First-principles data

sodium strontium gold selenide (NaSrAuSe2) (P2/c) by r2SCAN+rVV10 shifted to the HSE06 gap -> refractive index at 589 nm (along c) 2.27, refractive index at 589 nm (along b) 2.50, refractive index at 589 nm (perpendicular to the bc plane) 2.62
Na2H4Te2O7 (P-1) by HSE06 hybrid DFT -> theoretical band gap 5.0 eV